Simulation summary

| formula | space group | method | density of states within about 0.4 eV of the Fermi energy [states/eV per atom] |
|---|---|---|---|
| Ga2Al2N3As | P1 | HSE12 | 0.024 |